Formula  Symmetry  System  Functional  Result
TaMoSe2Te2  P3m1  +2.4% biaxial strain in the (0001) plane  rev-vdW-DF2  DOS near EF (about ±0.2 eV) 0.529 states/eV per atom; strain energy per atom 13.41 meV per atom; average of the two in-plane principal stresses (tension taken as positive) 3.717 GPa
MoRe3  Pmm2  -  GGA-PBEsol  DOS near EF (about ±0.2 eV) 1.036 states/eV per atom; mean magnitude of the group velocity on the Fermi surface 4.098 10⁵ m/s; G_Hill 123.0 GPa; Hill Young's modulus EH 331.5 GPa; Poisson's ratio νH in the Hill approximation 0.347; vL (polycrystal) 5.351 km s⁻¹
Mg2ScPO2  I4/mmm  pressurized to 4 GPa  r²SCAN  DOS near EF (about ±0.2 eV) 0.013 states/eV per atom
ordered Pt2Sn1.5Si1.5  P-6m2  -  r2SCAN+rVV10  DOS near EF (about ±0.2 eV) 0.310 states/eV per atom